Simulation summary

With r²SCAN, we obtain for Zn2InGa4 [Immm, #71] a R at λ = 450 nm of 86 %, a R at λ = 550 nm of 86 %, a R at λ = 633 nm of 86 % and a R at λ = 650 nm of 86 %.
Calculations on TiCoPtIn [F-43m, #216] with r²SCAN yield a R at λ = 450 nm of 50 %, a R at λ = 550 nm of 51 %, a R at λ = 633 nm of 53 % and a R at λ = 650 nm of 52 %.
Calculations on Rh4CuGe2 [R-3m, #166] with r²SCAN yield a R at λ = 450 nm of 43 %, a R at λ = 550 nm of 53 %, a R at λ = 633 nm of 52 % and a R at λ = 650 nm of 52 %.
Calculations on LaZr [Pbcm, #57] with r²SCAN yield a R at λ = 450 nm of 64 %, a R at λ = 550 nm of 64 %, a R at λ = 633 nm of 65 % and a R at λ = 650 nm of 65 %.
With r²SCAN, we obtain for MgCu2Zn3 [P63/mmc, #194] a R at λ = 450 nm of 75 %, a R at λ = 550 nm of 68 %, a R at λ = 633 nm of 70 % and a R at λ = 650 nm of 71 %.
Calculations on C15 LuFe2 [Fd-3m, #227] with r²SCAN yield a R at λ = 450 nm of 52 %, a R at λ = 550 nm of 60 %, a R at λ = 633 nm of 60 % and a R at λ = 650 nm of 60 %.
Calculations on Sr2Zn2Si3 [Cmcm, #63] with r²SCAN yield a R at λ = 450 nm of 53 %, a R at λ = 550 nm of 49 %, a R at λ = 633 nm of 46 % and a R at λ = 650 nm of 47 %.
With r²SCAN, we obtain for Nb2RuPd [P4/mmm, #123] a R at λ = 450 nm of 61 %, a R at λ = 550 nm of 64 %, a R at λ = 633 nm of 64 % and a R at λ = 650 nm of 63 %.
Calculations on Au8GaGe2 [P2/m, #10] with r²SCAN yield a R at λ = 450 nm of 64 %, a R at λ = 550 nm of 71 %, a R at λ = 633 nm of 75 % and a R at λ = 650 nm of 76 %.
Calculations on Rh2PtZn3 [P4/mmm, #123] with r²SCAN yield a R at λ = 450 nm of 53 %, a R at λ = 550 nm of 56 %, a R at λ = 633 nm of 55 % and a R at λ = 650 nm of 55 %.
Calculations on GeSbS [C2/m, #12] with r2SCAN+rVV10 yield a R at λ = 450 nm of 34 %, a R at λ = 550 nm of 35 %, a R at λ = 633 nm of 46 % and a R at λ = 650 nm of 48 %.
With r²SCAN, we obtain for Sr2PdRhN2 [Pmmm, #47] a R at λ = 450 nm of 32 %, a R at λ = 550 nm of 27 %, a R at λ = 633 nm of 41 % and a R at λ = 650 nm of 44 %.
With r²SCAN, we obtain for MgAg2Zn2 [C2/m, #12] a R at λ = 450 nm of 76 %, a R at λ = 550 nm of 73 %, a R at λ = 633 nm of 72 % and a R at λ = 650 nm of 72 %.
With r²SCAN, we obtain for CaAgO2 [Cmmm, #65] a R at λ = 450 nm of 29 %, a R at λ = 550 nm of 37 %, a R at λ = 633 nm of 47 % and a R at λ = 650 nm of 49 %.
With r²SCAN, we obtain for Sc6SiAs2S3 [C2/m, #12] a R at λ = 450 nm of 34 %, a R at λ = 550 nm of 36 %, a R at λ = 633 nm of 36 % and a R at λ = 650 nm of 36 %.
With r²SCAN, we obtain for Zr6CuSe2 [P-62m] a R at λ = 450 nm of 52 %, a R at λ = 550 nm of 55 %, a R at λ = 633 nm of 56 % and a R at λ = 650 nm of 56 %.
Calculations on SmTl3 [Pm-3m] with r²SCAN yield a R at λ = 450 nm of 61 %, a R at λ = 550 nm of 71 %, a R at λ = 633 nm of 73 % and a R at λ = 650 nm of 72 %.
Calculations on Ni2RhInB [P4/mmm, #123] with r²SCAN yield a R at λ = 450 nm of 42 %, a R at λ = 550 nm of 51 %, a R at λ = 633 nm of 51 % and a R at λ = 650 nm of 51 %.
With r²SCAN, we obtain for PtBiAs [P213, #198] a R at λ = 450 nm of 59 %, a R at λ = 550 nm of 58 %, a R at λ = 633 nm of 58 % and a R at λ = 650 nm of 57 %.
Calculations on Sr2AuSi2 [C2/m, #12] with r²SCAN yield a R at λ = 450 nm of 41 %, a R at λ = 550 nm of 42 %, a R at λ = 633 nm of 38 % and a R at λ = 650 nm of 37 %.
Calculations on Y3Sc3IrSi2 [P-62m, #189] with r²SCAN yield a R at λ = 450 nm of 42 %, a R at λ = 550 nm of 43 %, a R at λ = 633 nm of 46 % and a R at λ = 650 nm of 47 %.
Calculations on InSnF6 [Fm-3m, #225] with r²SCAN yield a R at λ = 450 nm of 7 %, a R at λ = 550 nm of 15 %, a R at λ = 633 nm of 14 % and a R at λ = 650 nm of 14 %.
Calculations on Rh3Ge2 [P-3m1] with r²SCAN yield a R at λ = 450 nm of 49 %, a R at λ = 550 nm of 45 %, a R at λ = 633 nm of 49 % and a R at λ = 650 nm of 50 %.
Calculations on Ca2Au4InAl3 [P-4m2, #115] with r²SCAN yield a R at λ = 450 nm of 66 %, a R at λ = 550 nm of 71 %, a R at λ = 633 nm of 67 % and a R at λ = 650 nm of 68 %.